Computed values

We ran DFT-r2SCAN on Ga on the Al site in rhombohedral perovskite AlLaO3 and found that its distance from the Ga atom to its nearest neighbour, O (charge 0) is 1.95 Å and its displacement of the Ga atom from the lattice site (charge 0) is 0.00 Å.